r2SCAN+rVV10 predicts that orthorhombic ScB2N3 (Fmm2, orthorhombic) (remark: doubtful: it includes the strain energy of another functional's geometry) has an energy of formation of -0.9 eV per atom.